{"compound": "(10-10)-oriented MgAg surface", "space_group": "R-3m, #166", "system": "5.2 Å thick", "method": "LDA", "remark": "doubtful", "near-Fermi-level density of states (DOS, window half-width ≈ 0.2 eV) [states/eV per atom]": 0.431}
{"compound": "ZrTi3O8", "space_group": "I-42m", "method": "PBEsol", "maximum phonon frequency at Γ (simulation cell) [1/cm]": 781.2}
{"compound": "VBr3 (vanadium(III) bromide)", "system": "freestanding sheet", "method": "HSE06", "remark": "doubtful: the cells may be in different spin or electronic states, so their differences needn't come from the stated change", "calculated VBM–CBM gap [eV]": 2.5}
{"compound": "ordered Ge0.75Sn0.25", "space_group": "P3m1, #156", "system": "gallium replacing germanium (next to 1 Ge and 3 Sn), 1/27 substitution", "method": "BLYP", "near-Fermi-level density of states (DOS, window half-width ≈ 0.4 eV) [states/eV per atom]": 0.120}